Formula	System	Method	Remark	log10 of the Eyring rate constant per bond (s⁻¹) at 80 °C and 1 M etchant	log10 of the Eyring rate constant per bond (s⁻¹) at 160 °C and 1 M etchant
Si–N bond cleavage by aqueous H2PO4⁻ in the silicon nitride cluster model Si(NH2)2(OH)-NHSiH3	with 3 extra explicit water molecules and 1 M etchant, via an associative route	PBE0-D3(BJ)/SMD//B3LYP-D4	this method missed its lab check; the change with temperature is unreliable; ωB97M-V's Si-N barriers are far below those from measured etch rates	6.2	5.6